Computed values

Mo (space group Im-3m), ordered alloy formed by replacing 1 out of every 16 Mo atoms with Hf, neutral Mo15Hf cell of symmetry Pm-3m, in tension along [100], other stresses relaxed
functional: DFT (r2SCAN)
distance between the Mo-Mo neighbours that the load stretches most (at 12.5% tensile strain): 3.688 Å
distance between the Mo-Mo neighbours that the load stretches most (at 13.4% tensile strain): 3.733 Å
distance between the Mo-Mo neighbours that the load stretches most (at 15% tensile strain): 3.818 Å
distance between the Mo-Mo neighbours that the load stretches most (at 17.5% tensile strain): 3.955 Å